Mo<sub>4</sub>N<sub>3</sub> (C2/m, no. 12) was studied in r2SCAN, where its mean distance from the Mo site to its first shell of neighbours equals 2.183 Å.

Mo<sub>4</sub>Te<sub>5</sub>S<sub>3</sub> (Cm, no. 8) was studied in r2SCAN+rVV10, where its mean distance from the Mo site to its first shell of neighbours equals 2.578 Å.